Formula  System  Theory  Remark  Change in work function after coating, taken as the vacuum-level step with band bending neglected [eV]
OH-covered (0001) face of α-Al2O3 bearing 15.3 bridging OH groups per square nanometre  ordered monolayer of the aminosilane C15H36N2Si (O-H* + R-SiMe2(NMe2) → O-SiMe2R* + HNMe2, R = 11-aminoundecyl), grafting density 3.41 molecules/nm², 2 per simulation cell  BEEF-vdW on rev-vdW-DF2 geometries  this kind of calculation missed its lab check; such changes were mostly too negative  0.65